Computed values

MgCoIn (Pmmm) by r2SCAN -> L* (CIELAB colour) 80, colour parameter a* -2, CIE b* 4, chroma (C*<sub>ab</sub>) 4